DFT results

Within rev-vdW-DF2, a layer of adsorbed NH on the Al/Cu-terminated (101) facet of θ-CuAl₂ (lateral cell area: 1.41 nm²) (remark: not checked against measurements; lies above a mixture of thinner and denser layers in rev-vdW-DF2) is found to have an adsorbate formation energy averaged over the layer, 2.1 nm⁻², with chemical potentials set by NH₃(g) and H₂(g) of -0.84 eV.

Within hybrid DFT (HSE06), tantalum at an interstitial site (Taᵢ) in monoclinic ZrO₂ (P2₁/c) (remark: a lower state may be missing; spin-orbit coupling matters here, and is left out; less sure for a partly filled d or f shell; the host's gap may be too narrow; this method missed its lab check) is found to have an ε(+/0) − Ev of 4.40 eV, an Ec − ε(+/0) of 0.89 eV, an ε(0/−) − Ev of 4.72 eV and an Ec − ε(0/−) of 0.57 eV.

transition state 1 in the aqueous-phase Al–P scission of the AlP model cluster AlCl₂(H₂O)-PH₂ by HBr (3 further explicit waters, etchant at 1 mol/L, its parts already together, a path on which the metal first binds the new group; at this point: H transfer) was studied in ωB97M-V/SMD//B3LYP-D4, where its WBI(Al–P_leaving) equals 0.73, its intrinsic atomic orbital partial charge on the central aluminum atom equals 1.07 e and its IAO-derived partial atomic charge on the P being displaced equals -0.08 e.

a regular C-C bond plus N near the SiO₂-on-4H-SiC interface, polar faces, model 4 (in the 4H-SiC, 1.1 Å away from interface 1 with SiO₂, Si face (0001)) was studied in HISS (remark: one site in one model; one charge is only metastable; the passivant doesn't stay bonded at the defect; the defect moves or rebonds away from this site; includes a wider rearrangement of the stack; the same calculation in HSE06 missed its lab check), where its E(+2/+1) − EV in terms of the 4H-SiC valence band edge equals -0.15 eV.

Within r²SCAN with semicore states, the 96 O atoms in amorphous indium zinc oxide with an atomic In:Zn ratio of 2:1 (quenched, defect-free, sample ID 4) (remark: such values missed their lab check; a learned potential made the glass) is found to have an absolute oxygen-17 quadrupolar coupling C_Q averaged over all oxygen atoms of 2.76 MHz, an average magnitude of C_Q(¹⁷O) for the 24 O atoms bonded to 3 metals of 4.32 MHz, an average magnitude of C_Q(¹⁷O) for the 68 O atoms bonded to 4 metals of 2.26 MHz and an average magnitude of C_Q(¹⁷O) for the 4 O atoms bonded to 5 metals of 1.77 MHz.

An yttrium–hydrogen defect pair (Y_Hf–Hᵢ) in zircon-type HfSiO₄ (q = 0) was studied in DFT (r2SCAN) (remark: such values missed their lab check), where its initial-state chemical shift of the oxygen 1s binding energy for one atom 1.3 Å from the centre of the defect, referenced to the perfect lattice equals 1.84 eV, its initial-state chemical shift of the oxygen 1s binding energy for one atom 1.9 Å from the centre of the defect, referenced to the perfect lattice equals -0.41 eV, its initial-state chemical shift of the oxygen 1s binding energy for one atom 2.0 Å from the centre of the defect, referenced to the perfect lattice equals -0.32 eV, its initial-state chemical shift of the oxygen 1s binding energy for one atom 2.4 Å from the centre of the defect, referenced to the perfect lattice equals -0.23 eV, its initial-state chemical shift of the oxygen 1s binding energy for one atom 2.7 Å from the centre of the defect, referenced to the perfect lattice equals -0.32 eV and its initial-state chemical shift of the oxygen 1s binding energy for one atom 2.9 Å from the centre of the defect, referenced to the perfect lattice equals 0.31 eV.

Within LAK on r²SCAN geometries, an O atom (neighbours Zn at 1.93 Å (which has 4 O), In at 2.11 Å (6 O), In at 2.15 Å (5 O), In at 2.53 Å (4 O); 3.1 Å from the defect) at an O vacancy (charge 0; the missing O was bonded to 4 In; nearest metals In at 1.8 Å, In at 2.1 Å, In at 2.2 Å, In at 2.8 Å and In at 3.5 Å) in amorphous mixed oxide of indium, gallium and zinc in the atomic proportions 4:1:1 (remark: such values missed their lab check; a learned potential made the glass; includes a lasting rearrangement of the glass) is found to have a ¹⁷O C_Q of 2.88 MHz and a quadrupole asymmetry parameter η of 0.68.

Within RPBE on r²SCAN+rVV10 geometries, a polar Pca2_1 ZrO₂(001) slab between the (110) faces of two niobium electrodes shorted together (8 cation monolayers, bcc niobium epitaxially strained to the film, atomically sharp interfaces, single domain, P measured from cubic fluorite) (remark: the same calculation in HSE06 missed its lab check) is found to have an n-type SBH (polarization into the interface) of 0.65 eV.

Within r²SCAN+rVV10, the reaction H2S(g) → SH* + H* (dissociative adsorption) at two atoms of one trimer (bare As and bare As) on clean GaAs(111)B-(2×2) surface (lateral cell area of 1.66 nm²) (remark: this method missed its lab check on barriers) is found to have an Ea from the adsorbed state of 1.70 eV, a relative energy of the transition state (zero = separated reactants) of 1.47 eV and an overall energy barrier (largest rise from any state to a later one) of 1.70 eV.

An H atom (of a hydroxyl; nearest O at 0.972 and 2.18 Å; its O has Ga at 1.88 Å (which has 5 O), Zn at 2.01 Å (5 O)) at interstitial H (charge -1; as a hydroxyl; nearest metals Ga at 2.4 Å, Zn at 2.5 Å, Zn at 2.7 Å, Ga at 3.2 Å and Ga at 3.2 Å) in amorphous gallium zinc oxide with an atomic Ga:Zn ratio of 2:1 was studied in DFT (r2SCAN) (remark: such values missed their lab check, which had only other elements; a learned potential made the glass; metals trap two of the electrons), where its C_Q (e²qQ/h) of ²H equals 0.274 MHz and its quadrupole asymmetry parameter η equals 0.06.

Within ωB97M-V/C-PCM//B3LYP-D4, the aqueous cleavage of the Sn-O bond of Sn(OH)F2-OSn(OH)3 (a cluster model of SnO2) by OH⁻ (3 further explicit waters, etchant at 1 mol/L, hydrolysis) (remark: this method missed its lab check; the metal has fewer neighbors than in many solids, so may react far more easily than its film; the metal may hold too few waters; ωB97M-V's barriers on metals are below measured ones; forms with a further bridge, which can be much lower, were left out) is found to have an overall free-energy barrier ΔG‡ (25 °C, largest climb from the reactants or any earlier minimum) of 55.3 kJ/mol and a log10 of the Eyring rate constant per bond (s⁻¹) at 25 °C and 1 M etchant of 3.1.

B–N bond rupture of B(NH₂)(OH)–NHB(NH₂)₂, a boron nitride cluster model, by water-solvated HF with H₃O⁺ (extra explicit H2O: 3, etchant: 1 mol/L, preassociated, mechanism: associative) was studied in LC-ωPBE-D3(BJ)/SMD//B3LYP-D4 (remark: this method missed its lab check; the change with temperature is unreliable; probably overstates the barrier, as another protonated group would leave first; rough, as its top isn't a saddle), where its log10 of the Eyring rate constant per bond (s⁻¹) at 80 °C and 1 M preassociated etchant equals 2.2.